| compound | method | remark | reaction energy with each species adsorbed separately [eV] |
|---|---|---|---|
| reaction NiCp(NO)* → Ni(cyclo[CCHCHCHCH])(NO)* + H* on Al-terminated Ni2Al3(10-11) | optB88-vdW//rev-vdW-DF2 | this method puts whole depositions too far uphill | -0.11 |